Calculated properties

When the (S<sub>O</sub> + Be<sub>Ga</sub>) complex in beta-Ga<sub>2</sub>O<sub>3</sub> (+1 charge state, on 4-fold gallium and 3-fold oxygen sites, in C1 symmetry) is calculated with r²SCAN, the mean distance from Be to 3 O neighbours (for the defect's Be) is 1.622 Å, the bond length S-O (at the defect) is 1.713 Å and the net spin moment is 0 μB.